DFT results

Q: What does r2SCAN+rVV10 with HSE06 band edges give for the C<sub>N</sub> defect in N<sub>2</sub>PtS<sub>2</sub> (C2/m, No. 12)?
A: The number of unpaired electrons (q = +1) is 0.00, the number of unpaired electrons (q = 0) is 1 and the number of unpaired electrons (q = -1) is 0.00.